Calculated properties

Q: What does HSE06 on r2SCAN geometries (VASP) give for interstitial Na at the intrinsic stacking fault on (111) in GaAs (F-43m) (charge +1, relative to its lowest site in the bulk on the polar fault's lower-energy side) (remark: not checked against measurements; uncertain by about 0.005 eV from the potential step across the fault)?
A: The site energy E$_{site}$ for a position adjacent to 3 Ga and 3 As, offset 1.6 Å from the middle of the fault toward the cation-polar face is -0.449 eV.

Task: estimate the PBEsol on rescaled r2SCAN geometries (VASP) result for B on Ge's site at the coherent twin boundary on (111) in Ge (Fd-3m) (charge -1, relative to its site in the bulk) (remark: not checked against measurements).
Answer: segregation energy in a hexagonally stacked layer 1.2 Å from the fault centre 0.066 eV, segregation energy in a cubic-stacked layer 2.1 Å from the fault centre 0.015 eV and segregation energy in a cubic-stacked layer 4.5 Å from the fault centre 0.003 eV

Q: What does r2SCAN (VASP) give for interstitial Cu at the intrinsic stacking fault on (111) in InSb (F-43m) (charge +1, relative to its lowest site in the bulk on the polar fault's lower-energy side) (remark: not checked against measurements; a relaxation didn't converge; uncertain by about 0.005 eV from the potential step across the fault)?
A: The site energy E$_{site}$ for a position adjacent to 3 Sb and 3 In, offset 7.4 Å from the middle of the fault toward the cation-polar face is 0.010 eV, the site energy at 7.8 Å from the fault center toward the anion face, next to 3 Sb and 3 In is 0.014 eV and the relative energy of the site coordinated by 4 Sb, 9.0 Å from the fault centre towards the anion-terminated face is 0.174 eV.

Q: What does r2SCAN (VASP) give for Te on P's site at the antiphase boundary on (110) in GaP (F-43m) (after sliding sideways from the ideal structure, charge +1, relative to its site in the bulk) (remark: not checked against measurements; the reference site may not be converged)?
A: The site energy ΔE with a coordination shell of 1 P and 3 Ga, 1.0 Å from the central plane of the planar defect is 0.282 eV, the site energy at 2.9 Å from the fault center with 4 Ga neighbors is 0.061 eV, the site energy at 4.8 Å from the fault center with 4 Ga neighbors is -0.012 eV and the site energy at 6.8 Å from the fault center with 4 Ga neighbors is 0.060 eV.

Task: estimate the PBEsol on rescaled r2SCAN geometries (VASP) result for Ga substituting for In at an intrinsic stacking fault (ISF) on (111) in InAs (F-43m) (charge state 0, relative to its bulk site) (remark: not checked against measurements).
Answer: site energy at 0.4 Å from the fault center toward the cation face (hexagonal stacking) 0.017 eV, segregation energy E$_{seg}$ (negative if favourable) in locally hexagonal stacking, 3.1 Å from the fault centre on the anion-face side 0.017 eV and segregation energy in a cubic-stacked layer 4.0 Å from the fault centre towards the cation face 0.000 eV

Q: What does PBEsol on rescaled r2SCAN geometries (VASP) give for substitutional Sb on the Si site at the (6,2) double Shockley stacking fault on the (0001) plane in SiC (P6$_3$mc) (4H, Zhdanov symbol read toward the Si-face, q = +1, referenced to its hexagonal site in bulk on the low-energy side of the polar stacking fault) (remark: not checked against measurements; uncertain by about 0.01 eV from the potential step across the fault)?
A: The site energy at 0.9 Å from the fault center toward the anion face (cubic stacking) is 0.115 eV, the segregation energy in a cubic-stacked layer 1.6 Å from the fault centre towards the cation face is 0.179 eV and the site energy at 3.5 Å from the fault center toward the anion face (cubic stacking) is 0.050 eV.

Task: estimate the r2SCAN (VASP) result for C substituting for Si at the I3-type (T2) stacking fault on the (0001) plane of Si (P6$_3$/mmc) (charge state 0, relative to its bulk site) (remark: not checked against measurements).
Answer: segregation energy in a hexagonally stacked layer 1.2 Å from the fault centre -0.021 eV, segregation energy in a cubic-stacked layer 2.0 Å from the fault centre -0.055 eV, segregation energy in a cubic-stacked layer 4.3 Å from the fault centre -0.055 eV, segregation energy in a hexagonally stacked layer 5.1 Å from the fault centre -0.005 eV and segregation energy in a hexagonally stacked layer 13.8 Å from the fault centre 0.000 eV

Q: What does RPBE on rescaled r2SCAN geometries (VASP) give for Pt replacing Al at the coherent twin interface with (111) twin plane in Al (Fm-3m) (vs. its position in the bulk host) (remark: not checked against measurements)?
A: The segregation energy in a hexagonally stacked layer 0.0 Å from the fault centre is 0.001 eV, the segregation energy in a cubic-stacked layer 2.3 Å from the fault centre is 0.102 eV and the segregation energy in a cubic-stacked layer 4.6 Å from the fault centre is -0.028 eV.

Task: estimate the r2SCAN (VASP) result for interstitial Cu at the (110) antiphase boundary in GaSb (F-43m) (charge state +1, relative to its most stable bulk site) (remark: not checked against measurements).
Answer: site energy ΔE with a coordination shell of 3 Ga and 3 Sb, 8.7 Å from the central plane of the planar defect 0.015 eV

Q: What does r2SCAN (VASP) give for B substituting for Al at an intrinsic stacking fault (ISF) on (111) in AlP (F-43m) (charge state 0, relative to its bulk site) (remark: not checked against measurements)?
A: The site energy at 0.4 Å from the fault center toward the cation face (hexagonal stacking) is 0.033 eV, the segregation energy E$_{seg}$ (negative if favourable) in locally hexagonal stacking, 2.8 Å from the fault centre on the anion-face side is 0.053 eV, the segregation energy in a cubic-stacked layer 3.6 Å from the fault centre towards the cation face is -0.012 eV, the site energy at 5.9 Å from the fault center toward the anion face (cubic stacking) is 0.008 eV and the segregation energy in a cubic-stacked layer 9.9 Å from the fault centre towards the cation face is 0.000 eV.

Q: What does r2SCAN (VASP) give for Ni_Al at the (111) APB in Al$_3$Sc (Pm-3m) (shift vector (1/2)[1-10], taking its bulk site as zero) (remark: not checked against measurements)?
A: The site energy ΔE with a coordination shell of 8 Al and 4 Sc, 1.1 Å from the central plane of the planar defect is 0.260 eV, the site energy ΔE with a coordination shell of 9 Al and 3 Sc, 1.1 Å from the central plane of the planar defect is 0.081 eV, the site energy ΔE with a coordination shell of 4 Sc and 8 Al, 3.5 Å from the central plane of the planar defect is 0.235 eV and the site energy ΔE with a coordination shell of 4 Sc and 8 Al, 10.6 Å from the central plane of the planar defect is 0.001 eV.

Q: What does HSE06 on r2SCAN geometries (VASP) give for Sn substituting for N at an intrinsic stacking fault (ISF) on (111) in AlN (F-43m) (charge state -1, relative to its bulk site on the lower-energy side of the polar fault) (remark: not checked against measurements; uncertain by about 0.02 eV from the potential step across the fault)?
A: The segregation energy E$_{seg}$ (negative if favourable) in locally hexagonal stacking, 0.3 Å from the fault centre on the anion-face side is 0.620 eV, the site energy at 2.2 Å from the fault center toward the cation face (hexagonal stacking) is 0.615 eV and the site energy at 2.8 Å from the fault center toward the anion face (cubic stacking) is 0.160 eV.

Q: What does DFT (PBEsol) give for the solute Ag on the (111) surface of Pt (Fm-3m) (unreconstructed, with the B step (close-packed, with a triangular microfacet), on the vicinal (332) surface with terraces 12.8 Å wide, one Ag per 8.3 Å of step, relative to Ag in place of a top-layer Pt atom in the terrace's middle) (remark: not checked against measurements)?
A: The relative energy of the solute on a step-edge Pt lattice site is -0.31 eV, the site energy for substitution of a top-layer Pt atom at the foot of the step is 0.23 eV, the site energy E$_{site}$ as an adatom attached to the step edge (bulk reference for the extra host Pt atom) is -0.22 eV and the site energy of the solute adsorbed on the terrace, with a bulk reservoir for the extra platinum atom is 0.32 eV.

Q: What does r2SCAN (VASP) give for Te replacing P at the coherent twin interface with (111) twin plane in InP (F-43m) (rotational twin, q = +1, referenced to the corresponding bulk site on the polar fault's low-energy side) (remark: not checked against measurements; uncertain by about 0.005 eV from the potential step across the fault)?
A: The site energy at 1.3 Å from the fault center toward the cation face (hexagonal stacking) is -0.007 eV, the site energy at 2.1 Å from the fault center toward the anion face (cubic stacking) is 0.010 eV, the segregation energy in a cubic-stacked layer 4.7 Å from the fault centre towards the cation face is -0.004 eV and the site energy at 5.6 Å from the fault center toward the anion face (cubic stacking) is 0.015 eV.

Task: estimate the PBEsol on rescaled r2SCAN geometries (VASP) result for V_Au at the (111) ISF in Au (Fm-3m) (vs. its position in the bulk host) (remark: not checked against measurements).
Answer: segregation energy in a hexagonally stacked layer 1.2 Å from the fault centre 0.077 eV, segregation energy in a cubic-stacked layer 3.6 Å from the fault centre 0.041 eV and segregation energy in a cubic-stacked layer 6.0 Å from the fault centre 0.018 eV

Task: estimate the PBEsol on rescaled r2SCAN geometries (VASP) result for Cd substituting for Ru at an intrinsic stacking fault (ISF) on (111) in Ru (Fm-3m) (vs. its position in the bulk host) (remark: not checked against measurements; the reference site may not be converged).
Answer: segregation energy in a hexagonally stacked layer 1.1 Å from the fault centre 0.705 eV, segregation energy in a cubic-stacked layer 3.2 Å from the fault centre 0.153 eV and segregation energy in a cubic-stacked layer 5.4 Å from the fault centre -0.098 eV

Q: What does HSE06 on r2SCAN geometries (VASP) give for Zr substituting for Al at an intrinsic stacking fault (ISF) on (111) in AlSb (F-43m) (charge state +1, relative to its bulk site on the lower-energy side of the polar fault) (remark: not checked against measurements; uncertain by about 0.005 eV from the potential step across the fault)?
A: The site energy at 0.5 Å from the fault center toward the cation face (hexagonal stacking) is -0.090 eV and the segregation energy E$_{seg}$ (negative if favourable) in locally hexagonal stacking, 3.1 Å from the fault centre on the anion-face side is -0.054 eV.

Q: What does RPBE on rescaled PBEsol geometries give for gold as a solute on the (111) face of Ni (Fm-3m) (unreconstructed vicinal (557) surface, A-type steps, terrace width 12.0 Å, one Au per 7.3 Å of step length, relative to Au substituting for a surface Ni atom at the terrace center) (remark: not checked against measurements)?
A: The relative energy of the solute on a step-edge Ni lattice site is -0.24 eV, the site energy for substitution of a top-layer Ni atom at the foot of the step is 0.22 eV, the site energy E$_{site}$ as an adatom attached to the step edge (bulk reference for the extra host Ni atom) is -0.13 eV and the site energy of the solute adsorbed on the terrace, with a bulk reservoir for the extra nickel atom is 0.37 eV.